Computed values

adsorbed Mo monomer on Rh(111) stretched biaxially by 3%
functional: PBEsol
shortest distance to an Rh atom at the most stable adsorption site: 2.28 Å
height above the topmost atom of the clean surface at the most stable adsorption site: 1.46 Å
Bader charge at the most stable site: 0.73 e
magnitude of the adatom's Hirshfeld magnetic moment (spin only) at the lowest-energy site: 0.00 Bohr magnetons
E_hcp − E_fcc: -0.177 eV